TaPtAl (F-43m, no. 216), (100)-oriented surface, Pt-terminated, with TaAl beneath, from the bulk band edges
functional: HSE06 hybrid DFT
CBM depth below vacuum: 4.42 eV

AgInTeS (Cc, no. 9), Te vacancy, in the growth that favours it most
functional: r²SCAN+rVV10 with HSE06 band edges
formation energy E_f of the defect with charge +2 for a Fermi level at the top of the valence band: 1.27 eV
formation energy E_f of the defect with charge 0 for a Fermi level at the top of the valence band: 1.64 eV
formation energy E_f of the defect with charge -1 for a Fermi level at the top of the valence band: 3.06 eV
formation energy E_f of the defect with charge -2 for a Fermi level at the top of the valence band: 4.06 eV

ScPd2Ga (Fm-3m), (111) surface, ending in half a plane of Ga over Pd
functional: r2SCAN meta-GGA
outward displacement of the outermost Ga atoms relative to the slab centre: -0.29 Å

YMg11Pd (C2/m, no. 12), (021)-oriented surface, YMg4-terminated, with Mg beneath and, on the other side, Mg-terminated, with Mg and Mg3Pd beneath
functional: r2SCAN meta-GGA
averaged surface energy E_surf: 0.85 J m⁻²
average tensile surface stress (τ11 + τ22)/2: 0.7 N/m

RbAuBr4 (P2_1/c, no. 14), Br self-interstitial
functional: HSE06 hybrid DFT
(0/+1) defect level above the top of the valence band: 1.32 eV
(0/+1) defect level below the bottom of the conduction band: 1.11 eV
(-1/0) defect level above the top of the valence band: 1.85 eV
(-1/0) defect level below the bottom of the conduction band: 0.59 eV

Cu2Ga2Se3S (C2), interstitial H, in the growth that favours it most
functional: r²SCAN with HSE06 band edges
formation energy E_f of the defect with charge +1 for a Fermi level at the top of the valence band: 1.10 eV
formation energy E_f of the defect with charge -1 for a Fermi level at the top of the valence band: 3.14 eV

(In0.625Lu0.375)2O3 (Ia-3, no. 206), chemically disordered alloy
functional: r2SCAN meta-GGA
cell volume per atom: 13.4 Å^3/atom

melilite-type Sr2MgGe2O7, Ge-on-Mg antisite defect
functional: HSE06 hybrid DFT
remark: further charges may be stable
(0/+2) defect level above the top of the valence band: 3.96 eV
(0/+2) defect level below the bottom of the conduction band: 1.53 eV

Ba3Zn6Si4TeO20 (C2/m, no. 12), (110)-oriented surface, terminated by O (out of ZnO), with Te, O, ZnO and O beneath
functional: r2SCAN meta-GGA
work function Φ: 5.99 eV

InTaCl6 (R-3m, no. 166)
functional: r²SCAN+rVV10
energy above the hull (EAH): 33 meV per atom
cohesive energy of the solid: 3.86 eV/atom
crystal density: 3.91 g cm⁻³
energy of formation including the spin-orbit interaction: -1.501 eV/atom

chalcopyrite AgAlTe2, N incorporated on the Te sublattice
functional: r²SCAN+rVV10 with HSE06 band edges
(-1/0) defect level above the top of the valence band: 0.07 eV
(-1/0) defect level below the bottom of the conduction band: 2.05 eV

Ca4Al6O13 (I-43m), O vacancy, site 2a at 0 0 0, in the growth that favours it most
functional: r²SCAN with HSE06 band edges
remark: further charges may be stable
defect formation energy at mid-gap: -0.39 eV

zinc-blende SiGe (F-43m), B on Si's site next to a vacancy of Si, an ordered alloy
functional: HSE06 hybrid DFT
remark: B_Si–v_Si(+1) can rearrange into a lower defect; B_Si–v_Si can rearrange into a lower defect; B_Si(-1) can rearrange into a lower defect
Eb ((B(Si)–V(Si))^{+1} from B(Si)^{-1} + V(Si)^{+1} + h⁺, positive means attraction): 0.60 eV

CaTa2O6 (C2/m), (001) surface, ending in half a plane of Ca over O
functional: r2SCAN meta-GGA
γ_surf: 1.00 J m⁻²

CuAl3P2Se2 (P-4m2), self-trapped hole
functional: r2SCAN meta-GGA
remark: no self-trapped carrier was found
self-trapping energy: 0.00 eV

Mg4Sb2O9 (P-3c1), Fe on Mg's site, site 4d at 1/3 2/3 0.31
functional: r²SCAN with HSE06 band edges
zero-phonon line energy E_ZPL for capture of a hole by the defect with charge 0: 3.42 eV
Franck–Condon shift for hole capture at charge 0: 0.90 eV
mean phonon energy ħω for hole capture at q = 0: 72 meV
lower limit of the Huang-Rhys parameter for hole capture at q = 0: 12.5
classical barrier ΔEb for non-radiative hole capture in the 0 charge state: 1.75 eV
photoluminescence peak energy for radiative recombination of a valence-band hole with the defect in charge state 0: 2.52 eV

Ca2LaCu6 (P6/mmm, no. 191), (10-10)-oriented surface, CaCu2-terminated, with LaCu2 beneath
functional: r2SCAN meta-GGA
γ_surf: 1.04 J m⁻²

NiS6F2 (C2/m), (111) surface, ending in F (out of SF) over Ni, F (out of SF) and S, from the bulk band edges
functional: r²SCAN+rVV10
CBM depth below vacuum: 4.94 eV

Sr3ZnPtO6 (R-3c, no. 167), Li incorporated on the Zn sublattice, in the growth that favours it most
functional: r²SCAN with HSE06 band edges
remark: further charges may be stable
formation energy E_f of the defect with charge 0 for a Fermi level at the top of the valence band: 0.19 eV
formation energy E_f of the defect with charge -1 for a Fermi level at the top of the valence band: 1.05 eV

InGaZnO4 (P2/m, no. 10), N-N pair (N(O)–N(O)), an ordered alloy
functional: r2SCAN meta-GGA
lowest energy found relative to the nearest-neighbour configuration for defects 4.22 Å apart in charge state -2: 0.11 eV
lowest energy found relative to the nearest-neighbour configuration for defects 4.41 Å apart in charge state -2: 0.06 eV

PtGeSe (Pca2_1, no. 29), Cl incorporated on the Se sublattice
functional: DD-RSH-CAM
remark: further charges may be stable
(0/+1) defect level above the top of the valence band: 0.65 eV
(0/+1) defect level below the bottom of the conduction band: 0.00 eV

Y3O4Br (Cmcm, no. 63), Cl incorporated on the O sublattice, site 4c at 0 0.57 0.25
functional: r²SCAN with HSE06 band edges
remark: further charges may be stable
(0/+1) defect level above the top of the valence band: 4.87 eV
(0/+1) defect level below the bottom of the conduction band: 0.91 eV
(-1/0) defect level above the top of the valence band: 5.35 eV
(-1/0) defect level below the bottom of the conduction band: 0.43 eV

corundum (Al2O3), Cu-N pair (Cu(i)–N(O))
functional: HSE06 hybrid DFT
(+2/+3) defect level above the top of the valence band: 0.63 eV
(+2/+3) defect level below the bottom of the conduction band: 7.48 eV
(+1/+2) defect level above the top of the valence band: 1.60 eV
(+1/+2) defect level below the bottom of the conduction band: 6.51 eV
(0/+1) defect level above the top of the valence band: 3.81 eV
(0/+1) defect level below the bottom of the conduction band: 4.30 eV

HfNiZn5 (P4/mmm, no. 123), (112)-oriented surface, terminated by 2 Zn, with HfNiZn beneath
functional: r2SCAN meta-GGA
work function Φ: 4.13 eV